First-principles data

We ran DFT (r2SCAN) on monoclinic ZrTa₅Al₃C₃ in Cm and found that its mean distance from Zr to its 3 nearest neighbours is 2.277 Å and its mean distance from Ta to its 3 nearest neighbours is 2.178 Å.
We ran HSE06+D3 on monoclinic Zr₂TiS₃H₃Br₃ in Cm and found that its mean distance from Zr to its 3 nearest neighbours is 2.040 Å and its mean distance from Ti to its 3 nearest neighbours is 1.923 Å.